DFT results

## amorphous SiO<sub>2</sub> with a surface F density of 4.1 nm⁻², reaction SiMe3(NMe2) → SiMe3* + NMe2* (opening one of the surface's Si-O bonds; SiMe3(NMe2) = (dimethylamino)trimethylsilane), 1.45 nm² periodic slab, gas held at 10 Pa
transition-state theory on r²SCAN+rVV10 results
remark: this method missed its lab check on sticking probabilities; an unconfirmed saddle; one patch of a glass that a learned potential made; the slab has a lower form; with estimated vibrations
Arrhenius activation energy E<sub>a</sub> with the adsorbed state as initial state, T = 250 °C: 1.04 eV
log10(A / s⁻¹) for the reaction from the adsorbed state at 250 °C: 10.4
log10 of the surface reaction rate constant relative to the adsorbed state, k in s⁻¹, T = 250 °C: 0.4
log10 of the rate constant of the reverse reaction in s⁻¹ at 250 °C: -3.9
log10 of the reactive sticking coefficient at 250 °C: -12.3

## InGaZnO<sub>4</sub> in a low-density amorphous state at 5.24 g/cm³, H atom (neighbours Ga at 1.65 Å (which has 3 O), Zn at 1.94 Å (3 O); nearest O at 2.58 and 2.74 Å) at an O vacancy holding one H (charge 0; as H on metal; the missing O was bonded to 1 In, 1 Ga and 1 Zn; nearest metals Ga at 1.9 Å, Zn at 2.3 Å, In at 2.3 Å, Zn at 2.7 Å and In at 3.2 Å)
LAK on r²SCAN geometries results
remark: not checked against measurements; a learned potential made the glass; it may ionize in a larger cell; this form is never the stable one in HSE06
¹H isotropic hyperfine coupling constant: 43.9 MHz
smallest-magnitude principal value of the ¹H hyperfine tensor: 40.8 MHz
¹H HFCC (intermediate-magnitude principal component): 42.3 MHz
¹H A-tensor principal value (largest by absolute value): 48.6 MHz